Simulation summary

Au (space group No. 225), gold vacancy at the 60° dislocation with b = 1/2⟨110⟩, Burgers vector 1/2⟨110⟩, line along ⟨110⟩, glide plane (111), one defect per 8.7 Å of line by DFT-PBEsol -> distance of its best site from the core's centre 3.5 Å, excess Voronoi volume of its best site in the clean core -1.3 %
Ta (space group Im-3m), interstitial Ta at the ⟨100⟩ edge dislocation, Burgers vector ⟨100⟩, line along ⟨011⟩, glide plane (011), one defect per 9.3 Å of line by DFT-PBEsol -> distance of its best site from the core's centre 1.4 Å, excess Voronoi volume of its best site in the clean core 9.4 %